Simulation summary

| Crystal | System | Method | Remark | Result |
|---|---|---|---|---|
| polar orthorhombic HfO2 (space group 29) with cation-site Nd at 12.5% and compensating O vacancies on 3.12% of the O sublattice | fully relaxed, single Hf28Nd4O62 SQS | LDA | not checked against measurements; the polar phase is strongly distorted | isotropic aggregate bulk modulus, (KV + KR)/2 222 GPa; VRH shear modulus 96 GPa |
| amorphous InGaZnO4 | Ga atom (neighbours O at 1.83, 1.84 and 1.84 Å; H at 1.71 Å; nearest metal Ga at 3.06 Å; 1.71 Å from the defect) at an O vacancy holding two H (charge +2; as one H on metal and a hydroxyl; the missing O was bonded to 2 Ga and 1 Zn; nearest metals Ga at 1.8 Å, Ga at 1.9 Å, Zn at 2.5 Å, Zn at 3.9 Å and Ga at 3.9 Å) | r2SCAN | not checked against measurements; a learned potential made the glass; without the cell's charged background, about 0.2 eV higher per unit of positive charge; with the core hole its sign may differ | Ga 1s binding energy shift in the initial-state approximation, relative to the Ga mean in the pristine film 0.85 eV; defect-induced initial-state shift in the Ga 1s binding energy of the same atom 0.74 eV |